Calculated properties

ThFr2I6 (P-3m1), (10-10) slab, 21.8 Å slab / HISS (remark: doubtful: it includes the strain energy of another functional's geometry) / specific surface energy: 0.06 J/m^2
Cd2Ge (Fm-3m) / HSE06 / computed electronic band gap: 0.00 eV
In2CuAsTe2 (I-4m2), (100) slab, 6.5 Å slab / GAM (remark: doubtful) / work function Φ: 4.33 eV
Ni2Pd3Fe3Mn2 (P4mm), (110) slab, 3.8 Å slab / HSEsol (remark: not the ground state) / computed electronic band gap: 0.00 eV
Rb3Tl3Cl2Br4 (Cm) / LDA / computed electronic band gap: 3.02 eV
Zn2Mg5Ca (Immm) / GGA-PBEsol / volume: 21.9 Å³ per atom
Bi4Zr3Hf (Pmmn), Sn_Bi (site 1 of 3), site fraction 1/16 / HSE06 / density of states within about 0.4 eV of the Fermi energy: 0.463 states/eV per atom
Sn2Si7C (R3m), (11-20) slab, 3.8 Å slab / HSE06 / valence band maximum below the vacuum level: 4.85 eV
AgLiCl2 (P-4m2), neutral V_Cl, 32-atom supercell / r²SCAN / net spin magnetic moment per cell: 1 μ_B / maximum spin magnetic moment on a single atom: 0.129 μ_B
Al2NbHf3C2 (P3m1) / r²SCAN / enthalpy of formation: -0.75 eV/atom
wurtzite-stannite ZnAg2SiS4 / PET-OMat-S (machine-learned potential) / enthalpy of formation: -0.50 eV/atom
perovskite UKO3 / LDA+U+SOC / magnetic moment: 0.12 μB/atom